Calculated properties

crystal; symmetry; theory; remark; result
HgCu2SiS4; Pc; WC; -; computed Eg^dir 0.700 eV
intermetallic HfNb4; C2/m; PBEsol; -; density of electronic states g(E) within roughly 0.2 eV on either side of the Fermi level 1.467 states/eV per atom
Li2RbPBr6; R-3; PBE0; -; computed band gap Eg 4.3 eV
scandium gallium aluminum phosphide ScGa4AlP6; P3m1; HSE06; doubtful: the cell is unstable against strain in DFT; "elastic tensor component C11 146.2 GPa; elastic tensor component C12 53.48 GPa; elastic tensor component C13 44.47 GPa; elastic tensor component C33 170.5 GPa; elastic tensor component C44 -1.18 GPa"